DFT results

CdTe by QSGW -> minimum direct band gap (QSGW) 2.04 eV; vs observed: band gap 1.5 eV (sphalerite, at Γ)